1. β-lithium phosphate: r2SCAN directional harmonic mean hole mass ⟨1/mh*⟩⁻¹ 3.326 mₑ